When KYHf2N4 (R-3m, #166) (temperature: 300) is calculated with Boltzmann equation in the hybrid HSE06, the average κ_L at 300 K (HSE06, BTE) is 14.30 W/m-K, the HSE06 lattice thermal conductivity along the least conductive direction at 300 K is 4.26 W/m-K, the HSE06 anisotropy ratio (max/min) of the lattice thermal conductivity at 300 K is 4.5, the average frequency-normalised phonon broadening at 300 K at the HSE06 level is 1.2 % and the off-diagonal share of the lattice thermal conductivity at 300 K in an HSE06 BTE calculation is 1.35 %.
We ran r2SCAN+D4 on Li4Zn2P2S (P-3m1, #164) and found that its formation energy is -0.91 eV atom⁻¹.
When TaNb2Bi (P42/mmc, #131) is calculated with r2SCAN+rVV10, the magnetic moment per atom is 0.00 μB per atom.
We ran DFT-HSE06 on ScGa2O4 (C2/m) and found that its calculated minimum direct band gap is 4.46 eV and its ρ_calc is 4.14 g/cm3.
We ran DFT-PBEsol on La2NiBi6 (P-4m2, #115) and found that its ρ_calc is 10.05 g/cm3 and its electronic DOS g(E_F) is 0.48 per eV per atom.
When CrBS3 (R-3c, #167) is calculated with r2SCAN+rVV10, the formation energy is -0.69 eV atom⁻¹.
When Cu9Al3Ge (P63/m, #176) is calculated with DFT-r2SCAN, the formation energy is -0.15 eV atom⁻¹.
When a (101)-oriented Cs4CdZnSn2 surface (P42/m, #84) is calculated with r2SCAN+rVV10 (remark: may be polar), the E_surf is 0.36 J m⁻².
We ran phonons alone in r2SCAN, at 300 K on LiSc5Zr3N9 (Fmm2, #42) and found that its conduction-electron mean free path at 300 K calculated with r2SCAN plus any correction for spin-orbit interaction is 16.9 nm and its intrinsic (phonon-limited) resistivity ρ at 300 K is 19.86 μΩ·cm.
We ran DFT-HSE06 on chalcopyrite BeSnAs2 and found that its calculated band gap is 1.33 eV.
When KBa3AgHgSb2 (Pmm2, #25) is calculated with DFT-r2SCAN, the compression modulus is 26 GPa.
When WSe2 (R3m, #160) (carriers: holes) is calculated with PBEsol, with HSE06's band energies, the ρ_acoustic/ρ_total for holes, to the nearest 5% is 60 % and the density of states effective mass m*_d of holes from HSE06 bands is 0.69 mₑ.
We ran DFT-r2SCAN on YScO2(O2) (Cm) and found that its formation energy is -3.15 eV atom⁻¹.
We ran r2SCAN0 on K2HoF5 (Pnma, #62) (remark: without LO-TO splitting) and found that its highest optical phonon frequency at Γ is 468 1/cm.
We ran DFT-HSE06 on RbAl3GeSb2 (C2/c, #15) and found that its calculated band gap is 0.33 eV.
When breathing pyrochlore CuInCr4S8 (temperature: 300) is calculated with Boltzmann equation in the hybrid HSE06 (remark: without scattering by spins), the average κ_L at 300 K (HSE06, BTE) is 12.18 W/m-K, the min. principal κ_L (300 K, BTE, HSE06) is 12.18 W/m-K and the ratio of κ_L along the most conductive direction to that along the least conductive at 300 K (Boltzmann transport, HSE06) is 1.00.